CaClI (C2/m), at 2 GPa
functional: rVV10
volume: 31.2 Å³/atom

ordered Hf2Zr0.5Ti0.5N2 (P2/m, no. 10)
functional: PBEsol+DMFT
largest lasting moment of a d shell in the paramagnet: 0.052 μB
largest instantaneous moment of a d shell: 1.410 μB
mass enhancement of the quasiparticles: 1.037

Sn3PtS6Se2 (P3m1, no. 156), +2.4% uniaxial deformation along [11-20], cell otherwise fixed
functional: r2SCAN+D3(BJ)
energy relative to the unstrained cell: 5.508 meV/atom
uniaxial stress, positive in tension: 3.136 GPa

Si7C (I-42m, no. 121)
functional: PET-OMat-S (machine-learned potential)
volume: 17.4 Å³/atom

AuBiOTe (P4/nmm)
functional: r2SCAN
volume: 21.1 Å³/atom

Ca2MnN2 (C2/m, no. 12)
functional: r2SCAN
lowest optical phonon at the zone centre (negative if imaginary): 129.3 cm⁻¹

Ti4RhAu3 (I4/mmm, no. 139)
functional: SevenNet-0 (machine-learned potential)
remark: without LO-TO splitting
top optical phonon: 208 cm-1

Fr2MnI5Cl (I4mm, no. 107)
functional: PBEsol
calculated band gap: 0.00 eV

WAl5 (R32, no. 155)
functional: r2SCAN
lattice constant a: 4.893 Å
lattice constant c: 13.13 Å
density: 5.835 g/cm³
mean distance to the nearest neighbour: 2.712 Å
shortest distance from W to its first shell of neighbours: 2.716 Å
longest distance from W to its first shell of neighbours: 2.825 Å
observed: WAl5 (δ, hexagonal, P63): density = 5.71 g/cm³ (X-ray)

MgGa2SeS2Te (P1, no. 1)
functional: PBEsol
longitudinal speed of sound in a polycrystal: 3.888 km/s
transverse speed of sound in a polycrystal: 2.151 km/s
elastic Debye temperature: 244.2 K

Ca3Al2Se6 (R3)
functional: PET-OMAD-S (machine-learned potential)
volume: 27.7 Å³/atom

Y3GaSe2 (Immm, no. 71), (001) plane strained biaxially by +1%
functional: r2SCAN
density of states within about 0.2 eV of the Fermi level: 0.215 states/eV per atom
energy relative to the unstrained cell: 2.113 meV/atom
mean in-plane stress, positive in tension: 1.334 GPa

La2Te3 (R-3c, no. 167)
functional: r2SCAN
lowest optical phonon at the zone centre (negative if imaginary): 31.96 cm⁻¹
mean lattice thermal conductivity at 300 K: 1.365 W/(m K)
lattice thermal conductivity across the c axis at 300 K: 1.189 W/(m K)
lattice thermal conductivity along the c axis at 300 K: 1.716 W/(m K)
mean lattice thermal conductivity at 300 K with a single isotope of each element: 1.371 W/(m K)
observed: La2Te3 (Th3P4 type, I-43d): thermal conductivity = 0.7 W/(m K)

Mo2RhCu (P4/mmm, no. 123), same cell size and shape as Mo2RhPt
functional: vdW-DF2
density of states within about 0.2 eV of the Fermi level: 1.224 states/eV per atom
mean Fermi velocity: 3.165 10⁵ m/s

Zn2SbBr (I-42d, no. 122)
functional: PET-MAD-S 1.6 (machine-learned potential)
energy of formation: -0.43 eV/atom

WVC2 (P31m)
functional: PET-OMat-S (machine-learned potential)
energy of formation: 0.07 eV/atom